Calculated properties

When FeWO4 (P2/c) is measured, the refractive index is 2.4 (ferberite, at 671 nm). Within PBEsol, wolframite-type FeWO4 is found to have a RI at 193 nm of 1.758.